Within r2SCAN, monoclinic rubidium disilicate (Rb2Si2O5) (No. 15) is found to have an electron effective mass of 0.48 m_e.

Within r2SCAN+U, triclinic Sr10CoFe4Mo5O30 (No. 2) is found to have a magnetic moment of 0.00 μB/atom.

Within r2SCAN+rVV10, monoclinic ordered La3IrTe0.5Se1.5 (No. 12) is found to have an electrons per atom (filled shells, La 5d) of 2.0, a band centre from the Fermi level (filled shells, La 5d) of -2.96 eV, an electrons per atom (filled shells, La 4f) of 0.2, a band centre from the Fermi level (filled shells, La 4f) of -2.47 eV, an electrons per atom (filled shells, Ir 5d) of 8.0 and a band centre from the Fermi level (filled shells, Ir 5d) of -2.65 eV.

tetragonal TiVAl2 (No. 139) was studied in r2SCAN, where its states at the Fermi level equals 0.45 per eV per atom.

Within r2SCAN, Fe3Co (P21/m) is found to have a plasma frequency of 6.13 eV, a rms Fermi velocity of 6.19 ×10⁵ m/s, a resistivity times mean free path of 10.9 ×10⁻¹⁶ Ω m², a lowest plasma frequency of 5.88 eV, a highest plasma frequency of 6.25 eV and a resistivity times mean free path along best axis of 10.0 ×10⁻¹⁶ Ω m².

monoclinic ordered Zr0.5Ti0.5RhBi (No. 6) was studied in r2SCAN, where its r2SCAN gap without the coupling equals 1.02 eV.

cubic VNiRuGa (No. 216) was studied in r2SCAN, where its unscreened plasma energy of free electrons equals 1.56 eV, its lowest plasmon equals 16.25 eV, its sunlight absorbed by an opaque piece equals 45 %, its daylight through a 10 nm film equals 17 % and its mean interband ε2 from 800 to 2500 nm equals 35.

Within r2SCAN, tetragonal HfNi15Al4 (No. 123) is found to have a states at the Fermi level per eV per atom of its element (Hf 5d) of 0.17, a states at the Fermi level per eV per atom of its element (Ni 3d) of 0.61 and a states at the Fermi level per eV per atom of its element (Al 3p) of 0.12.